DFT results

When Ti2Ga in Cmcm (+3% shear strain between [001] and [100]) is calculated with r²SCAN, the calculated E_g is 0.0 eV.
When Zn7HgSe7Te in P3m1 is calculated with PBEsol, the volume per atom is 24 Å³ per atom.
When Sc2Hg3Sb4 in P-43m (+2.4% uniaxial strain along [110]) is calculated with vdW-DF2, the conduction-band effective mass is 0.26 m₀.
We ran r2SCAN+rVV10 on Zr3MoSe2Te6 in P2/m and found that its mean bond length between the Mo site and its 6 nearest neighbours is 2.797 Å.
We ran r²SCAN on Ba4NiAgO8 in Cmmm (-1% [100] uniaxial strain) and found that its maximum first-shell bond length around barium is 2.894 Å and its strain averaged over the two transverse directions is 0.303 %.
When In5N3As2 in I4/mmm is calculated with PBEsol, the E_f is 0.4 eV atom⁻¹.
We ran PBEsol on Sc4Te3Se in Fm-3m and found that its volume per atom is 23 Å³ per atom.
When Ti3Co4Ag in R-3m is calculated with r²SCAN, the E_f is -0.1 eV atom⁻¹.
When Ag5Al7 in Amm2 is calculated with r²SCAN, the volume per atom is 16 Å³ per atom.
When ZrPdSi3 in P2/m is calculated with PET-OMat-S (machine-learned potential), the Hill-averaged shear modulus G_H is 59.42 GPa, the polycrystalline Young's modulus (Hill) is 155.1 GPa, the isotropic Poisson ratio (VRH) is 0.305, the polycrystalline longitudinal sound velocity is 6.140 km s⁻¹, the transverse wave speed c_T in a polycrystalline solid is 3.251 km s⁻¹ and the θ_D from the mean sound velocity is 423.7 K.
We ran rev-vdW-DF2 on Ta4Ru in I4/m and found that its volume per atom is 17 Å³ per atom.
We ran r²SCAN on CsRbK2Sr4Bi4 in I4mm (+0.8% (001) biaxial strain) and found that its onset energy of strong light absorption (abs. coeff. 10/μm) is 2.031 eV, its spectral reflectance at 589 nm is 29.55 %, its index of refraction at 589 nm is 3.283, its extinction coefficient at 589 nm is 0.544, its index of refraction at 193 nm is 0.946 and its extinction coefficient at 193 nm is 1.184.
When Mg3Pd4Ga2 in P-3m1 is calculated with r2SCAN-L, the volume per atom is 16 Å³ per atom.
When IrB in P-6m2 is calculated with r²SCAN, the volume per atom is 11 Å³ per atom.
We ran MS-B86bl on Hf5FeAg4 in P4/mmm and found that its DOS within ~0.2 eV of E_F is 0.855 states/eV per atom, its spin polarization near E_F is 7.32 % and its maximum site-projected spin moment is 0.963 μ_B.
When Cs3K2AuSb2 in R-3m is calculated with PET-OMat-S (machine-learned potential), the volume per atom is 43 Å³ per atom.
When Mn2FeAs in F-43m (+1% uniaxial strain along [111]) is calculated with PBEsol, the magnetic moment per atom is 0.8 μB/atom.
We ran PBEsol on VMn2GaO6 in R3 (+0.8% (0001) biaxial strain) and found that its volume per atom is 10 Å³ per atom.
When Ag2FeCuSb2O8 in P-4 is calculated with PET-OMat-S (machine-learned potential) (remark: doubtful: it relaxed to a cell whose proportions differ from the given one's by over 8%), the volume per atom is 16 Å³ per atom.
We ran PBEsol on K2AuGaF6 in C2/m and found that its E_f is -2.3 eV atom⁻¹.
When Zn8Ge in I4/mmm is calculated with HSE06, the volume per atom is 16 Å³ per atom.
When Mn2CoIn in F-43m (+2.4% (001) biaxial strain) is calculated with SOGGA (remark: doubtful), the DOS within ~0.2 eV of E_F is 0.686 states/eV per atom, the ⟨v_F⟩ is 1.903 10⁵ m/s, the spin polarization near E_F is -4.72 % and the maximum site-projected spin moment is 3.173 μ_B.
When CrCo2PtN in P4/mmm is calculated with PBEsol, the magnetic moment per atom is 0.8 μB/atom.
When Ca4Ir2RuPtN4 in Fmmm is calculated with BLYP, the DOS within ~0.4 eV of E_F is 0.331 states/eV per atom.
When CoPd in Pmma (-1.5% biaxial strain in the (001) plane) is calculated with rMS-RPBEl, the DOS within ~0.2 eV of E_F is 0.668 states/eV per atom, the ⟨v_F⟩ is 3.876 10⁵ m/s, the spin polarization near E_F is -60.64 % and the maximum site-projected spin moment is 2.062 μ_B. Measurements on unstrained CoPd (phase not stated) find an ordered moment of 1.97 μB (for Co, neutron diffraction).
When RbAg2TlSe2 in P-3m1 is calculated with r²SCAN, the lowest zone-center optical phonon frequency (negative if imaginary) is 41.78 cm-1.
We ran BEEF-vdW on Ni3Cu3Ga2 in Pmmm and found that its volume per atom is 12 Å³ per atom.
We ran MS-B86bl on LiNbO3-type ZnGeO3 in R3c (-2.4% (11-20) biaxial strain) and found that its median optical transition energy E_med is 9.741 eV, its strain energy E_s is 15.04 meV atom⁻¹ and its half-trace of the in-plane stress tensor (compression negative) is -9.212 GPa.
When Ir2PtNi in Cmcm is calculated with PBEsol, the Hill-averaged shear modulus G_H is 141.6 GPa, the polycrystalline Young's modulus (Hill) is 370.2 GPa, the energy per atom referenced to the I-4m2 structure is 90.04 meV atom⁻¹, the isotropic Poisson ratio (VRH) is 0.307, the polycrystalline longitudinal sound velocity is 5.091 km s⁻¹ and the transverse wave speed c_T in a polycrystalline solid is 2.686 km s⁻¹.
We ran r2SCAN+D3(BJ) on C18F12 in C2/c and found that its calculated E_g is 2.6 eV.
When ZnScPdNi in F-43m is calculated with LDA, the volume per atom is 14 Å³ per atom.
We ran r²SCAN on In2Bi2Se5 in P-3m1 (remark: doubtful: it includes the strain energy of another functional's geometry) and found that its E_f is -0.5 eV atom⁻¹.